Computed values

Ta4NbRu [Cmmm] by DFT (r2SCAN) => interband part of Im ε(ω) at a photon energy of 0.5 eV 82, interband part of Im ε(ω) at a photon energy of 0.75 eV 47, interband part of Im ε(ω) at a photon energy of 1 eV 35, interband part of Im ε(ω) at a photon energy of 1.25 eV 36, interband part of Im ε(ω) at a photon energy of 1.5 eV 32, interband part of Im ε(ω) at a photon energy of 2 eV 31
HfCuGa2 [P4/mmm] by DFT (r2SCAN) => distance between the nearest copper and gallium atoms 2.80 Å, distance between the nearest hafnium and gallium atoms 2.80 Å
Ba₆YCu₃O₁₁ [Cm, no. 8] by hybrid DFT (HSE06) => calculated band gap E_g 1.44 eV
KUO3 [Pm-3m] by r²SCAN+U => n(K 3p) per atom summed over filled states 6.0, occupied K 3p band center relative to the valence band maximum -12.84 eV, n(U 6d) per atom summed over filled states 1.6, occupied U 6d band center relative to the valence band maximum -3.74 eV, n(U 5f) per atom summed over filled states 2.5, occupied U 5f band center relative to the valence band maximum -1.51 eV
Ag₃InTiSe₄ [P4̄3m, no. 215] by r²SCAN+rVV10 shifted to the HSE06 gap => long-wavelength refractive index 2.73, clamped-ion dielectric permittivity ε(∞) 7.44, refractive index at a wavelength of 589 nm 3.17, direct-transition absorption onset at α = 1 × 10⁴ cm⁻¹ 2.44 eV, calculated onset energy in excess of the band gap E_g 0.29 eV, direct-transition absorption onset at α = 10 × 10⁴ cm⁻¹ 2.72 eV
BaYAuSi3 [Fmmm] by DFT (r2SCAN) => reflectance dip wavelength 420 nm, reflectance at the local minimum of the reflection spectrum 42 %
NbNi₂Ir [Cmcm, no. 63] by DFT (r2SCAN) => electronic density of states at the Fermi level N(E_F) 0.37 per eV per atom
Mn₃RhN antiperovskite by DFT (r2SCAN) => electronic density of states at the Fermi level N(E_F) 0.39 per eV per atom
La₄BiAsTe₂ [P2/m, no. 10] by r²SCAN+rVV10 => band center ε_5s − E_F of occupied Te states -12.00 eV, n(Te 5p) per atom summed over filled states 4.4, band center ε_5p − E_F of occupied Te states -3.76 eV
LaCuAl₃ [I4mm, no. 107] by DFT (r2SCAN) => free-carrier plasma energy without interband screening 4.32 eV, smallest principal Drude plasma energy ħω_p 3.80 eV, lowest plasmon frequency 13.43 eV, plasmonic FOM (−Re ε/Im ε) at 633 nm 0.06, solar absorptance α_s (opaque) 40 %, visible light transmission (VLT) through a 10 nm film 19 %
InV2O5 [Cmcm] by r²SCAN+U => logarithmic volume derivative of the magnetic moment 0.34, inverse volume compressibility 173 GPa
CsPaF6 [R-3] by r²SCAN shifted to the HSE06 gap with spin–orbit coupling => long-wavelength refractive index 1.51, clamped-ion dielectric permittivity ε(∞) 2.27, refractive index at a wavelength of 589 nm 1.52, birefringence Δn at long wavelengths 0.021, Δn at 589 nm 0.021, Abbe value 74
C36 TiCo₂ [P6₃/mmc, no. 194] by DFT (r2SCAN) => Co–Co nearest-neighbor distance 2.33 Å, distance between the nearest titanium and cobalt atoms 2.75 Å
Ca2SnGe [Amm2] by DFT (r2SCAN) => DOS at E_F with SOC 0.38 per eV per atom
(ClO₂)BF₄ [Cc, no. 9] by r²SCAN+rVV10 => distance between the nearest boron and fluorine atoms 1.38 Å, distance between the nearest chlorine and oxygen atoms 1.41 Å
Ti2IrPt [P4/mmm] by DFT (r2SCAN) => volume-normalized absorption cross section of a small nanosphere in water (400–700 nm) 11 μm²/μm³, volume-normalized absorption cross section of a small nanosphere in water (700–1350 nm) 5.1 μm²/μm³